Simulation summary

| Compound | Symmetry | System | Theory | Remark | Result | expt. |
|---|---|---|---|---|---|---|
| PbSi₅ | C2/m, monoclinic | (010) biaxial strain, ε = +2% | DFT (PBEsol) | - | strain energy 8.178 meV per atom; average in-plane stress (tensile positive) 2.742 GPa | - |
| TlSbSTe | Pmm2, orthorhombic | - | DFT-LDA | - | density of states N(E) averaged over approximately EF ± 0.4 eV 0.456 states/eV per atom | - |
| TaTi₇Si₈ | Pmmm, orthorhombic | - | DFT (PBEsol) | - | density of states N(E) averaged over approximately EF ± 0.4 eV 0.607 states/eV per atom | - |
| wurtzite AlN | P63mc | -0.8% uniaxial strain along [11-20] | DFT (PBE) | - | average high-frequency dielectric constant 4.517 | unstrained AlN (P63mc): electronic permittivity = 4.6 |
| 2H-SiGe | - | - | PET-OMat-S (machine-learned potential) | - | wavenumber of the lowest-lying optical phonon at the Brillouin zone centre (negative if imaginary) 72.54 cm^-1 | - |
| HfZrMo₂N₄ | P-6m2, hexagonal | (0001) biaxial strain, ε = +2% | DFT (PBE) | - | lattice parameter along the a axis 3.024 Å; c 23.16 Å; ρ_calc 9.377 g/cm3; mean nearest-neighbour distance 2.230 Å; minimum distance from Hf to its nearest neighbors 2.325 Å; longest Hf–X distance (X = first-shell neighbor) 2.327 Å | - |
| In8P3As2Sb3 | Pm | +1.5% biaxial strain in the (100) plane | DFT (PBEsol) | - | lattice parameter along the a axis 7.497 Å; b 8.849 Å; c 7.682 Å; ρ_calc 5.286 g/cm3; mean nearest-neighbour distance 2.629 Å; minimum distance from In to its nearest neighbors 2.555 Å | - |
| WVN₂ | Imm2, orthorhombic | - | DFT (PBEsol) | - | V/N 9.2 Å³/atom | - |
| B2 AlIr | Pm-3m, cubic | - | PET-OMAD-S (machine-learned potential) | - | V/N 13.4 Å³/atom | - |
| PdAgSn8 | C222 | - | PET-OMat-S (machine-learned potential) | without LO-TO splitting | highest-frequency Γ mode without LO–TO splitting 145 cm^-1 | - |
| InGa₂PSb₂ | I-4m2, tetragonal | - | r2SCAN meta-GGA | - | V/N 27.6 Å³/atom | - |
| cubic vanadium nitride | - | - | DFT (PBE) | - | density of states N(E) averaged over approximately EF ± 0.2 eV 0.850 states/eV per atom; average band velocity magnitude at EF 4.275 10⁵ m/s | - |
| Cu₃AsSe₄ | I-42m, tetragonal | - | DFT-LDA | - | lattice parameter along the a axis 5.483 Å; c 10.86 Å; ρ_calc 5.912 g/cm3; mean nearest-neighbour distance 2.351 Å; minimum distance from As to its nearest neighbors 2.454 Å; longest As–X distance (X = first-shell neighbor) 2.454 Å | a = 5.57, c = 10.957 Å (298 K), density = 5.61 g/cm³ |
| TaVN₂ | P4/mmm, tetragonal | - | DFT (PBEsol) | - | E_form -1.14 eV/atom | - |
| Ga₃P₂As | P3m1, trigonal | - | DFT-LDA | - | incompressibility 85 GPa | - |
| VMoS4 | P-6m2 | - | PBE+D3(BJ) | - | density of states N(E) averaged over approximately EF ± 0.2 eV 0.302 states/eV per atom; spin polarization near the Fermi level -37.82 %; maximum local spin moment 0.678 μB | - |
| Ti3MoAl8 | Imm2 | -1% uniaxial strain along [100] | DFT (PBEsol) | - | longest Al–X distance (X = first-shell neighbor) 2.886 Å; average lateral strain 0.361 % | - |
| Mg₆Se₅Te | P3m1, trigonal | - | r2SCAN meta-GGA | - | incompressibility 47 GPa | - |
| Al₄PAs₃ | Pmm2, orthorhombic | - | DFT (PBEsol) | - | V/N 22.3 Å³/atom | - |
| CsH₂SbO₄ | P2₁, monoclinic | (001) in-plane biaxial strain of -2.25%, no out-of-plane cell relaxation | HSE06@PBE | - | calculated smallest direct gap 4.619 eV | - |
| Mo₂As₂O | R-3m, rhombohedral | +1.5% strain applied along the [0001] axis | r2SCAN meta-GGA | - | average lateral strain -0.084 % | - |
| Mg₂CdHg₂Te₅ | I-4m2, tetragonal | (110) biaxial strain, ε = -3% | DFT-LDA | - | calculated band gap 0.46 eV | - |
| Sc2Al3B3N8 | Pm | - | HSE06 hybrid DFT | - | calculated smallest direct gap 3.556 eV | - |
| cubic gallium nitride | - | - | DFT (PBE) | - | average high-frequency dielectric constant 6.189 | electronic permittivity = 5.35 (zinc blende, single crystal, 300 K) |